Simulation summary

Formula, Space group, Case, Method, Remark, Result
CoRu₃V₄, P4/mmm, -, r²SCAN+rVV10, -, electronic density of states near the Fermi level (within about 0.4 eV) 0.950 states/eV per atom; spin polarization around the Fermi energy 58.90 %; max. atomic spin moment ms 1.502 Bohr magnetons
GeInZr₄, P4/mcc, "neutral zirconium-site vacancy (V_Zr), 24-atom cell", r2SCAN, -, electronic density of states near the Fermi level (within about 0.4 eV) 0.814 states/eV per atom
BaIrRhSn₂, F222, -, PBEsol, doubtful: it relaxed to a cell whose proportions differ from the given one's by over 8%, electronic density of states near the Fermi level (within about 0.4 eV) 0.481 states/eV per atom
Al₃Sb₃Ti₁₀, P6̄2m, "neutral antimony on the aluminum site (Sb_Al), 32-atom cell", PBEsol, -, electronic density of states near the Fermi level (within about 0.4 eV) 0.885 states/eV per atom
Ti6C5F, C2/m, "N substituting for C (site 2 of 3), 1 in 20", PBEsol, -, electronic density of states near the Fermi level (within about 0.4 eV) 0.323 states/eV per atom
AlAuCu₂S₄, I4̄2m, "neutral aluminum-site vacancy (V_Al), 32-atom cell", HSE06, -, electronic density of states near the Fermi level (within about 0.4 eV) 0.513 states/eV per atom
tau-MnAl, P4/mmm, "Lu substituting for Mn, 1 in 16", PBEsol, -, electronic density of states near the Fermi level (within about 0.4 eV) 0.626 states/eV per atom; spin polarization around the Fermi energy -33.10 %; max. atomic spin moment ms 2.510 Bohr magnetons
B₄OsPu, Cmmm, -, PBEsol+SOC, not the ground state, electronic density of states near the Fermi level (within about 0.4 eV) 0.795 states/eV per atom; max. atomic spin moment ms 3.900 Bohr magnetons; maximum on-site orbital magnetic moment (absolute value) 1.961 Bohr magnetons
In₂Pt₅Rh, Pbam, "neutral platinum-site vacancy (V_Pt) (site 3 of 3), 32-atom cell", WC, -, electronic density of states near the Fermi level (within about 0.4 eV) 0.814 states/eV per atom
Cu3Au-type CrPt₃, -, "silver replacing platinum (Ag_Pt), 1 in 24", HSE06, -, electronic density of states near the Fermi level (within about 0.4 eV) 0.679 states/eV per atom; spin polarization around the Fermi energy 23.91 %; net spin magnetization integrated over the cell 26.76 Bohr magnetons; max. atomic spin moment ms 3.494 Bohr magnetons
PPt₃Se₄Y₈, R3̄m, "neutral phosphorus on the platinum site (P_Pt), 32-atom cell", r2SCAN, -, electronic density of states near the Fermi level (within about 0.4 eV) 0.577 states/eV per atom
Ni8SnAs2, P-1, -, PBEsol, -, electronic density of states near the Fermi level (within about 0.4 eV) 0.733 states/eV per atom
Ca2IrAgC, P4/mmm, "neutral Xe interstitial, 30-atom cell", r2SCAN, -, electronic density of states near the Fermi level (within about 0.4 eV) 0.318 states/eV per atom
Y3LuSi4, Cm, -, PBEsol, -, electronic density of states near the Fermi level (within about 0.4 eV) 0.565 states/eV per atom; G_VRH 66.89 GPa; aggregate Young's modulus Y (VRH) 162.1 GPa; highest phonon frequency at q = 0 for the cell used in the calculation 379.0 cm^-1; Voigt-Reuss-Hill Poisson ratio ν_VRH 0.212; longitudinal sound velocity vl (polycrystalline) 5.738 km/s
Cu₂Te, C2/m, "neutral tellurium self-interstitial (Teᵢ), 24-atom cell", HISS, -, electronic density of states near the Fermi level (within about 0.4 eV) 0.179 states/eV per atom
Nb2CoNi3, P63/mmc, "Ru substituting for Co, 1 in 6", PBEsol, -, electronic density of states near the Fermi level (within about 0.4 eV) 1.372 states/eV per atom; spin polarization around the Fermi energy -0.39 %; max. atomic spin moment ms 0.602 Bohr magnetons
LiMgLa2Rh2Si4, C222, -, HSE03, -, electronic density of states near the Fermi level (within about 0.4 eV) 0.511 states/eV per atom; highest phonon frequency at q = 0 for the cell used in the calculation 465.8 cm^-1; excess enthalpy over a mechanical mixture of I4̄m2 MgLaRhSi₂ and I4̄m2 LiLaRhSi₂ 14.24 meV per atom
AgAu₂Ba₈P, P2/m, -, PBEsol, -, electronic density of states near the Fermi level (within about 0.4 eV) 0.886 states/eV per atom
Ga₂InSb₃, C2, "magnesium replacing indium (Mg_In), 1 in 6", PBEsol, -, electronic density of states near the Fermi level (within about 0.4 eV) 0.384 states/eV per atom
CaNbO₇Si₂, C2, "neutral oxygen-site vacancy (V_O) (site 1 of 4), 33-atom cell", r²SCAN+SOC, -, electronic density of states near the Fermi level (within about 0.4 eV) 0.546 states/eV per atom
FeGeMn, P6̄2m, "neutral manganese-site vacancy (V_Mn), 27-atom cell", HSE06, -, electronic density of states near the Fermi level (within about 0.4 eV) 0.251 states/eV per atom; spin polarization around the Fermi energy -28.52 %; net spin magnetization integrated over the cell 46.14 Bohr magnetons; max. atomic spin moment ms 3.639 Bohr magnetons
Mg₄N₈Nb₃Zr, R3̄m, "tungsten replacing niobium (W_Nb), 1 in 6", HSE06, -, electronic density of states near the Fermi level (within about 0.4 eV) 0.217 states/eV per atom
CuHfMgNi, F4̄3m, -, r2SCAN, -, electronic density of states near the Fermi level (within about 0.4 eV) 0.616 states/eV per atom
LaCu2Si2, Fmmm, -, r2SCAN, -, electronic density of states near the Fermi level (within about 0.4 eV) 0.266 states/eV per atom; G_VRH 73.02 GPa; aggregate Young's modulus Y (VRH) 180.4 GPa; Voigt-Reuss-Hill Poisson ratio ν_VRH 0.235; longitudinal sound velocity vl (polycrystalline) 5.792 km/s; transverse wave speed cT in a polycrystalline solid 3.409 km/s